Fm-3m ScSe(100) on Im-3 IrP3(100) / r2SCAN+rVV10 with HSE06 band edges (remark: this method failed a lab check: a barrier's change between two metals on one substrate) / E<sub>c</sub> − E<sub>F</sub> at the interface: 0.73 eV / E<sub>F</sub> − E<sub>v</sub> at the interface: -0.03 eV
monolayer ZrSe<sub>2</sub> contacted by Nb<sub>2</sub>CS<sub>2</sub> / r2SCAN+rVV10 / unrelaxed work of adhesion: 0.278 J/m² / vertical separation d<sub>z</sub> at the interface: 3.292 Å / contact work function: 5.786 eV / vacuum level (VL) shift due to the added sheet: -0.087 eV
trigonal ZrS<sub>2</sub>(0001) covered by hexagonal Pm(0001) / r2SCAN+rVV10 with HSE06 band edges (remark: this method failed a lab check: a barrier's change between two metals on one substrate; 4f levels left out) / E<sub>c</sub> − E<sub>F</sub> at the interface: 0.23 eV / E<sub>F</sub> − E<sub>v</sub> at the interface: 1.44 eV
a-Lu<sub>2</sub>O<sub>3</sub>/InSb interface / r2SCAN (remark: a learned potential made the glass; this method failed its lab check) / density of the insulating layer: 9.266 g/cm^3 / insulator ε<sub>∞</sub>: 3.665